Crystal; Symmetry; System; Theory; Remark; Result
monoclinic Cd4HgS4Te; Cm; (010) face, 4.2 Å thick layer; r2SCAN; -; valence band maximum below the vacuum level 6.0 eV
trigonal InGa2N2As; P3m1; -; optB88-vdW; -; electronic density of states near the Fermi level (within about 0.4 eV) 0.088 states/eV per atom
tetragonal YNi2Al2; I4/mmm; (100) face, 5.9 Å thick layer; r2SCAN; -; work function 4.1 eV
CdI2; -; Te substituting for I in a sheet, 1 in 24; HSE06; -; conduction band minimum below the vacuum level 6.0 eV
rhombohedral BaPdGe2; R-3m; (11-20) face, 12.8 Å thick layer; vdW-DF3-opt1; doubtful: it includes the strain energy of another functional's geometry; γ_surf 0.9 J/m^2
IrPtNi2Al4; I4mm; (100) surface, 8.1 Å film; PBEsol; -; work function 4.9 eV
trigonal TaWMo3N5; P3m1; hafnium substituting for tungsten (HfW), on 1 of 4 sublattice sites; r2SCAN; doubtful; energy of substitution -3.6 eV
3R beta-CuCNS; -; antimony substituting for carbon (SbC), on 1 of 8 sublattice sites; r²SCAN+rVV10; doubtful: it includes the strain energy of another functional's geometry; energy of substitution 2.3 eV